First-principles data

Within r2SCAN+U+rVV10, Cs3Fe2I8 (C2/m) is found to have a mean Bader basin volume (Cs) of 42.0 Å³, a mean Bader basin volume (Fe) of 15.0 Å³ and a mean Bader basin volume (I) of 55.0 Å³.
AuBiTe2 (No. 166) was studied in r2SCAN+rVV10, where its mean Bader basin volume (Bi) equals 26.9 Å³, its mean Bader basin volume (Au) equals 42.9 Å³ and its mean Bader basin volume (Te) equals 41.5 Å³.
Ag8Ca (No. 139) was studied in DFT (r2SCAN), where its mean Bader basin volume (Ca) equals 12.6 Å³ and its mean Bader basin volume (Ag) equals 19.3 Å³.
Br3KSe (No. 11) was studied in r2SCAN+rVV10, where its mean Bader basin volume (K) equals 21.6 Å³, its mean Bader basin volume (Se) equals 26.3 Å³ and its mean Bader basin volume (Br) equals 36.4 Å³.
Within DFT (r2SCAN), AgGe2In3La3 (No. 189) is found to have a mean Bader basin volume (La) of 24.2 Å³, a mean Bader basin volume (Ag) of 23.0 Å³, a mean Bader basin volume (In) of 25.9 Å³ and a mean Bader basin volume (Ge) of 28.6 Å³.
Within DFT (r2SCAN), YCo2Ga (Pmma) is found to have a mean Bader basin volume (Y) of 15.7 Å³, a mean Bader basin volume (Co) of 14.0 Å³ and a mean Bader basin volume (Ga) of 22.2 Å³.
Na3Ca2BiO6 (Fddd) was studied in DFT (r2SCAN), where its mean Bader basin volume (Na) equals 8.3 Å³, its mean Bader basin volume (Ca) equals 11.6 Å³, its mean Bader basin volume (Bi) equals 12.9 Å³ and its mean Bader basin volume (O) equals 16.5 Å³.
Y3Pd2Cu (P21/m) was studied in DFT (r2SCAN), where its mean Bader basin volume (Y) equals 16.8 Å³, its mean Bader basin volume (Pd) equals 28.9 Å³ and its mean Bader basin volume (Cu) equals 24.4 Å³.
Within DFT (r2SCAN), Fe5V2 (No. 139) is found to have a mean Bader basin volume (V) of 11.4 Å³ and a mean Bader basin volume (Fe) of 12.4 Å³.
Within r2SCAN+rVV10, Cl6Cs2HgPd (No. 139) is found to have a mean Bader basin volume (Cs) of 37.7 Å³, a mean Bader basin volume (Hg) of 20.8 Å³, a mean Bader basin volume (Pd) of 16.2 Å³ and a mean Bader basin volume (Cl) of 29.4 Å³.
Within DFT (r2SCAN), Ca3Au2Ga9 (Immm) is found to have a mean Bader basin volume (Ca) of 13.7 Å³, a mean Bader basin volume (Au) of 24.7 Å³ and a mean Bader basin volume (Ga) of 19.7 Å³.
C12H16GaNO5W (P-1) was studied in r2SCAN+rVV10, where its mean Bader basin volume (N) equals 8.4 Å³, its mean Bader basin volume (H) equals 7.4 Å³, its mean Bader basin volume (Ga) equals 14.3 Å³, its mean Bader basin volume (W) equals 13.9 Å³, its mean Bader basin volume (C) equals 9.5 Å³ and its mean Bader basin volume (O) equals 19.8 Å³.
Within DFT (r2SCAN), BHf2Te (No. 166) is found to have a mean Bader basin volume (Hf) of 14.1 Å³, a mean Bader basin volume (B) of 17.7 Å³ and a mean Bader basin volume (Te) of 29.8 Å³.
Am2KNbO6 (No. 12) was studied in DFT (r2SCAN), where its mean Bader basin volume (K) equals 17.6 Å³, its mean Bader basin volume (Am) equals 17.7 Å³, its mean Bader basin volume (Nb) equals 10.4 Å³ and its mean Bader basin volume (O) equals 14.3 Å³.
CoCuS4 (No. 14) was studied in DFT (r2SCAN), where its mean Bader basin volume (Cu) equals 10.8 Å³, its mean Bader basin volume (Co) equals 9.8 Å³ and its mean Bader basin volume (S) equals 17.3 Å³.
Within DFT (r2SCAN), Ag2RhY (No. 139) is found to have a mean Bader basin volume (Y) of 14.0 Å³, a mean Bader basin volume (Rh) of 21.3 Å³ and a mean Bader basin volume (Ag) of 18.9 Å³.